Simulation summary

| crystal | case | functional | remark | result |
|---|---|---|---|---|
| polar orthorhombic (Pca21) ZrO2 with In on 6.25% of the cation sites and compensating vacancies on 1.56% of the O sites | (111) film at +2% biaxial strain, one quasi-random Zr30In2O63 cell, single domain, axis 1 the long one and 3 along the polarization as counted from fluorite | r²SCAN+rVV10 | - | clamped-ion contribution to the piezoelectric constant e33 0.58 C/m²; internal-relaxation part of the piezoelectric stress coefficient e33 -2.00 C/m²; clamped-ion elastic stiffness constant c33 407 GPa |
| polar orthorhombic Hf0.5Zr0.5O2 (space group 29) with cation-site Ba at 3.12% and compensating O vacancies on 1.56% of the O sublattice | (111) thin film under +3% epitaxial strain, equal biaxial, one Zr16Hf15BaO63 SQS supercell, single-domain, Cartesian 1 along the longest lattice vector of the polar cell, 3 along +P with fluorite as the zero of polarization | r²SCAN+rVV10 | functionals disagree widely | clamped-ion contribution to the piezoelectric constant e33 0.57 C/m²; internal-relaxation part of the piezoelectric stress coefficient e33 -2.43 C/m² |
| wurtzite AlN with Zn on 25% of the cation sites and Hf on 25% of the cation sites | stress-free, one quasi-random Al24Zn12Hf12N48 cell, single domain | r²SCAN+rVV10 | - | clamped-ion contribution to the piezoelectric constant e33 -0.62 C/m²; internal-relaxation part of the piezoelectric stress coefficient e33 3.55 C/m²; clamped-ion elastic stiffness constant c33 391 GPa |
| polar orthorhombic HfO2 (space group 29) with cation-site Al at 12.5% and compensating O vacancies on 3.12% of the O sublattice | (001) thin film under -2% epitaxial strain, equal biaxial, one Hf28Al4O62 SQS supercell, single-domain, Cartesian 1 along the longest lattice vector of the polar cell, 3 along +P with fluorite as the zero of polarization | r²SCAN+rVV10 | a more distorted form of the stress-free polar phase is lower | clamped-ion contribution to the piezoelectric constant e33 0.55 C/m²; internal-relaxation part of the piezoelectric stress coefficient e33 -2.25 C/m²; clamped-ion elastic stiffness constant c33 475 GPa |
| wurtzite Al0.75Sc0.25N with Si on 6.25% of the cation sites and compensating vacancies on 2.08% of the cation sites | (0001) film at -2% biaxial strain, one quasi-random Al32Sc12Si3N48 cell, single domain | r²SCAN+rVV10 | - | clamped-ion contribution to the piezoelectric constant e33 -0.61 C/m²; internal-relaxation part of the piezoelectric stress coefficient e33 2.30 C/m²; clamped-ion elastic stiffness constant c33 431 GPa |
| wurtzite ZnO with 8.33% Na and 8.33% Al on the cation sublattice | 0 GPa, Zn40Na4Al4O48 quasirandom supercell, single configuration, one polar domain | r²SCAN+rVV10 | - | clamped-ion contribution to the piezoelectric constant e33 -0.56 C/m²; internal-relaxation part of the piezoelectric stress coefficient e33 1.89 C/m²; clamped-ion elastic stiffness constant c33 300 GPa |
| wurtzite GaN with 4.17% Mg and 2.08% Ta on the cation sublattice | 0 GPa, Ga45Mg2TaN48 quasirandom supercell, single configuration, one polar domain | r²SCAN+rVV10 | - | clamped-ion contribution to the piezoelectric constant e33 -0.86 C/m²; internal-relaxation part of the piezoelectric stress coefficient e33 1.71 C/m²; clamped-ion elastic stiffness constant c33 452 GPa |
| polar orthorhombic (Pca21) ZrO2 with Al on 6.25% of the cation sites, compensating vacancies on 1.56% of the O sites and uncompensated vacancies on 3.12% of the O sites | stress-free, one quasi-random Zr30Al2O61 cell, single domain, axis 1 the long one and 3 along the polarization as counted from fluorite | r²SCAN+rVV10 | - | clamped-ion contribution to the piezoelectric constant e33 0.56 C/m²; internal-relaxation part of the piezoelectric stress coefficient e33 -1.73 C/m²; clamped-ion elastic stiffness constant c33 417 GPa |
| polar orthorhombic (Pca21) HfO2 with La on 6.25% of the cation sites and Nb on 6.25% of the cation sites | (001) film at 0% biaxial strain, one quasi-random Hf28La2Nb2O64 cell, single domain, axis 1 the long one and 3 along the polarization as counted from fluorite | r²SCAN+rVV10 | - | clamped-ion contribution to the piezoelectric constant e33 0.63 C/m²; internal-relaxation part of the piezoelectric stress coefficient e33 -2.23 C/m²; clamped-ion elastic stiffness constant c33 442 GPa |
| Si,Ti-codoped polar orthorhombic HfO2 (Pca2₁) with 3.12% Si and 3.12% Ti on the cation sites | 0 GPa, Hf30SiTiO64 quasirandom supercell, single configuration, single domain, 1-axis on the long axis, 3-axis on the polarization vector as defined from cubic fluorite | r²SCAN+rVV10 | - | clamped-ion contribution to the piezoelectric constant e33 0.59 C/m²; internal-relaxation part of the piezoelectric stress coefficient e33 -2.39 C/m²; clamped-ion elastic stiffness constant c33 462 GPa |
| polar orthorhombic (Pca21) ZrO2 with Sc on 6.25% of the cation sites and compensating vacancies on 1.56% of the O sites | (111) film at +1% biaxial strain, one quasi-random Zr30Sc2O63 cell, single domain, axis 1 the long one and 3 along the polarization as counted from fluorite | r²SCAN+rVV10 | - | clamped-ion contribution to the piezoelectric constant e33 0.61 C/m²; internal-relaxation part of the piezoelectric stress coefficient e33 -1.87 C/m²; clamped-ion elastic stiffness constant c33 413 GPa |
| wurtzite ZnO with Ca on 8.33% of the cation sites | (0001) film at -3% biaxial strain, one quasi-random Zn44Ca4O48 cell, single domain | r²SCAN+rVV10 | - | clamped-ion contribution to the piezoelectric constant e33 -0.71 C/m²; internal-relaxation part of the piezoelectric stress coefficient e33 1.73 C/m²; clamped-ion elastic stiffness constant c33 338 GPa |
| polar orthorhombic HfO2 (space group 29) with cation-site La at 6.25% and compensating O vacancies on 1.56% of the O sublattice | (111) thin film under -3% epitaxial strain, equal biaxial, one Hf30La2O63 SQS supercell, single-domain, Cartesian 1 along the longest lattice vector of the polar cell, 3 along +P with fluorite as the zero of polarization | r²SCAN+rVV10 | - | clamped-ion contribution to the piezoelectric constant e33 0.60 C/m²; internal-relaxation part of the piezoelectric stress coefficient e33 -2.54 C/m²; clamped-ion elastic stiffness constant c33 478 GPa |
| wurtzite AlN with 16.7% Mg and 8.33% Ta on the cation sublattice | (0001) thin film under +2% biaxial strain, one quasirandom Al36Mg8Ta4N48 supercell, monodomain state | r²SCAN+rVV10 | - | clamped-ion contribution to the piezoelectric constant e33 -0.34 C/m²; internal-relaxation part of the piezoelectric stress coefficient e33 2.72 C/m²; clamped-ion elastic stiffness constant c33 392 GPa |
| polar orthorhombic (Pca21) ZrO2 with Y on 6.25% of the cation sites, Ce on 3.12% of the cation sites and compensating vacancies on 1.56% of the O sites | stress-free, one quasi-random Zr29Y2CeO63 cell, single domain, axis 1 the long one and 3 along the polarization as counted from fluorite | r²SCAN+rVV10 | - | clamped-ion contribution to the piezoelectric constant e33 0.59 C/m²; internal-relaxation part of the piezoelectric stress coefficient e33 -2.06 C/m²; clamped-ion elastic stiffness constant c33 413 GPa |
| wurtzite AlN with 4.17% In and 4.17% Gd on the cation sublattice | 0 GPa, Al44In2Gd2N48 quasirandom supercell, single configuration, one polar domain | r²SCAN+rVV10 | - | clamped-ion contribution to the piezoelectric constant e33 -0.48 C/m²; internal-relaxation part of the piezoelectric stress coefficient e33 2.00 C/m²; clamped-ion elastic stiffness constant c33 449 GPa |
| polar orthorhombic (Pca21) Hf0.5Zr0.5O2 with Sc on 6.25% of the cation sites and compensating vacancies on 1.56% of the O sites | (001) film at -2% biaxial strain, one quasi-random Hf15Zr15Sc2O63 cell, single domain, axis 1 the long one and 3 along the polarization as counted from fluorite | r²SCAN+rVV10 | functionals disagree widely | clamped-ion contribution to the piezoelectric constant e33 0.65 C/m²; internal-relaxation part of the piezoelectric stress coefficient e33 -1.35 C/m² |
| polar orthorhombic HfO2 (space group 29) with cation-site Cr at 12.5% and compensating O vacancies on 3.12% of the O sublattice | 0 GPa, Hf28Cr4O62 quasirandom supercell, single configuration, single domain, 1-axis on the long axis, 3-axis on the polarization vector as defined from cubic fluorite | r²SCAN+rVV10 | - | clamped-ion contribution to the piezoelectric constant e33 0.47 C/m²; internal-relaxation part of the piezoelectric stress coefficient e33 -1.61 C/m²; clamped-ion elastic stiffness constant c33 448 GPa |
| polar orthorhombic (space group No. 29) HfO2 co-substituted with Gd (6.25% of cation sites) and Si (3.12% of cation sites) plus compensating O-site vacancies (1.56% of O sites) | 0 GPa, Hf29Gd2SiO63 quasirandom supercell, single configuration, single domain, 1-axis on the long axis, 3-axis on the polarization vector as defined from cubic fluorite | r²SCAN+rVV10 | - | clamped-ion contribution to the piezoelectric constant e33 0.57 C/m²; internal-relaxation part of the piezoelectric stress coefficient e33 -1.38 C/m²; clamped-ion elastic stiffness constant c33 449 GPa |
| wurtzite GaN with B on 4.17% of the cation sites | (0001) film at 0% biaxial strain, one quasi-random Ga46B2N48 cell, single domain | r²SCAN+rVV10 | - | clamped-ion contribution to the piezoelectric constant e33 -0.86 C/m²; internal-relaxation part of the piezoelectric stress coefficient e33 1.60 C/m²; clamped-ion elastic stiffness constant c33 479 GPa |
| wurtzite AlN with 16.7% Be and 16.7% Ti on the cation sublattice | 0 GPa, Al32Be8Ti8N48 quasirandom supercell, single configuration, one polar domain | r²SCAN+rVV10 | - | clamped-ion contribution to the piezoelectric constant e33 -0.60 C/m²; internal-relaxation part of the piezoelectric stress coefficient e33 2.91 C/m²; clamped-ion elastic stiffness constant c33 432 GPa |
| polar orthorhombic Hf0.5Zr0.5O2 (space group 29) with cation-site Co at 9.38% and compensating O vacancies on 4.69% of the O sublattice | 0 GPa, Zr15Hf14Co3O61 quasirandom supercell, single configuration, single domain, 1-axis on the long axis, 3-axis on the polarization vector as defined from cubic fluorite | r²SCAN+rVV10 | - | clamped-ion contribution to the piezoelectric constant e33 0.52 C/m²; internal-relaxation part of the piezoelectric stress coefficient e33 -1.49 C/m²; clamped-ion elastic stiffness constant c33 427 GPa |
| O-deficient orthorhombic Pca2_1 ZrO2 with uncompensated vacancies on 1.56% of the O sites | 0 GPa, relaxed Zr32O63 supercell, single domain, 1-axis on the long axis, 3-axis on the polarization vector as defined from cubic fluorite | r²SCAN+rVV10 | - | clamped-ion contribution to the piezoelectric constant e33 0.67 C/m²; internal-relaxation part of the piezoelectric stress coefficient e33 -2.52 C/m²; clamped-ion elastic stiffness constant c33 413 GPa |
| wurtzite AlN with C on 2.08% of the anion sites and O on 2.08% of the anion sites | stress-free, Al48CN46O cell, single domain | r²SCAN+rVV10 | - | clamped-ion contribution to the piezoelectric constant e33 -0.41 C/m²; internal-relaxation part of the piezoelectric stress coefficient e33 1.77 C/m²; clamped-ion elastic stiffness constant c33 459 GPa |